DFT results

r2SCAN gives Hf3Ir5B2 (P4/mbm) a first-neighbor distance r(Ir–B) of 2.29 Å, a first-neighbor distance r(Hf–B) of 2.68 Å and a first-neighbor distance r(Hf–Ir) of 2.73 Å.
r2SCAN+U predicts that Na3Mn4F12 (Im-3) has a first-neighbor distance r(Mn–F) of 2.06 Å and a first-neighbor distance r(Na–F) of 2.28 Å.
r2SCAN+rVV10 gives (SeCl3)(AsF6) (P21/c) a first-neighbor distance r(As–F) of 1.72 Å and a first-neighbor distance r(Se–Cl) of 2.12 Å.
r2SCAN gives Sc6InAl5 (Immm) a first-neighbor distance r(Sc–Al) of 2.92 Å and a first-neighbor distance r(Sc–In) of 2.97 Å.
r2SCAN gives Ti3Co2In3 (P-62m) a first-neighbor distance r(Ti–Co) of 2.61 Å and a first-neighbor distance r(Co–In) of 2.75 Å.
r2SCAN+rVV10 gives KC2O4N5·2H2O (P1) a first-neighbor distance r(O–H) of 0.97 Å, a first-neighbor distance r(O–N) of 1.22 Å, a first-neighbor distance r(C–N) of 1.33 Å, a shortest N–N bond length of 1.34 Å and a first-neighbor distance r(K–O) of 2.67 Å.
r2SCAN predicts that YbCuGe (P63/mmc) has a first-neighbor distance r(Cu–Ge) of 2.41 Å and a first-neighbor distance r(Yb–Ge) of 3.07 Å.
r2SCAN predicts that Li2Au (Pnma) has a first-neighbor distance r(Li–Au) of 2.69 Å and a shortest Li–Li bond length of 2.71 Å.